* Mg4Ra4Sb3PH4 (space group No. 156): GGA-PBEsol mean atomic volume 25.1 A^3/atom
* Cu2PdPt (space group No. 225), (110) surface, 4.2-Å-thick slab: r²SCAN+SOC electronic DOS in a window of about ±0.2 eV centered on the Fermi energy 1.096 states/eV per atom
* Ni2Ta2GeSi (space group No. 26): GGA-PBEsol mean atomic volume 13.5 A^3/atom
* Zr5Pt3 (space group P63/mcm), Hf substituting for Zr (8-fold site), 1 in 20: GGA-PBEsol electronic DOS in a window of about ±0.4 eV centered on the Fermi energy 1.081 states/eV per atom
* Sn2ScLa9 (space group No. 123): DFT-LDA electronic DOS in a window of about ±0.4 eV centered on the Fermi energy 1.283 states/eV per atom
* niobium(II) oxide (NbO) (space group No. 221): r²SCAN+SOC electronic DOS in a window of about ±0.4 eV centered on the Fermi energy 0.365 states/eV per atom
* Y3NiGa3Si2 (space group P-62m): PET-OMat-S (machine-learned potential) heat of formation -0.72 eV/atom
* CrV (space group No. 74), (110) surface, 9.4-Å-thick slab: MACE-MPA-0 (machine-learned potential) specific surface energy 3.17 J/m2
* YSc2Te4 (space group C2/m), (001) surface, 19.2 Å film: GGA-PBEsol workfunction 4.75 eV
* CdBeGeO4 (space group No. 82), indium replacing germanium, 1/5 substitution: r²SCAN a-axis lattice constant 4.892 Å, lattice parameter c 7.251 Å, average nearest-neighbor distance at the 4-coordinate dopant site 2.025 Å, per-atom volume change ΔV/V_0 2.621 %
* VOF2 (space group Imm2), sheet, 3 layers: rev-vdW-DF2 electron affinity χ 6.19 eV
* NbV3Cr2Co2 (space group I4mm): r²SCAN (remark: doubtful) magnetic moment 0.29 μB per atom
* Rh4Mo (space group No. 87), (110) surface, 12.8-Å-thick slab: HSE12 workfunction 4.47 eV
* ZnUBa2O6 (space group No. 225): HSE calculated largest spacing between adjacent energy levels near the Fermi level 3.624 eV, calculated highest occupied to lowest unoccupied eigenvalue gap 3.624 eV
* bismuth trisulfide (Bi2S3) (space group No. 167), (0001) surface, 12.4-Å-thick slab: HSE calculated bandgap 1.93 eV; vs expt.: bulk Bi2S3 (Pnma): band gap 1.3 eV (298 K)
* Ti2CoAl (space group I4/mmm): r²SCAN a-axis lattice constant 4.113 Å, lattice parameter c 13.77 Å
* Pt2LaGe (space group No. 62), (100) surface, 3.8-Å-thick slab: HSE calculated bandgap 0.00 eV
* RhPd3As8 (space group R-3), In substituting for Pd, 1 in 6: r²SCAN ΔE_sub 1.36 eV
* Fe4Sb4SeS3 (space group No. 1): GGA-PBEsol (remark: doubtful) harmonic mean of the directional hole effective masses 0.987 m₀
* Sn4PdNiRu2Ta4 (space group No. 82): HSE12s G_Hill 81.14 GPa, Hill-averaged Young's modulus 211.6 GPa, frequency of the highest optical mode at Γ in the computed cell 251.8 cm⁻¹, polycrystalline Poisson's ratio ν (Hill average) 0.304, longitudinal wave speed c_L in a polycrystal 5.015 km s⁻¹, transverse sound velocity v_t of the polycrystalline aggregate 2.662 km s⁻¹
* Hg6CdZnS4Te2Se2 (space group No. 8): r²SCAN calculated bandgap 0.00 eV
* MgHg3STe3 (space group Cm): HSE calculated bandgap 0.41 eV
* VLa2AsO8 (space group No. 119): PET-MAD-S 1.6 (machine-learned potential) G_Hill 34.84 GPa, Hill-averaged Young's modulus 94.40 GPa, elastic stiffness coefficient c11 183.1 GPa, elastic stiffness coefficient c12 36.01 GPa, elastic stiffness coefficient c13 75.96 GPa, elastic stiffness coefficient c33 270.1 GPa
* AgZn7Pt (space group No. 42): PET-OMat-S (machine-learned potential) heat of formation -0.15 eV/atom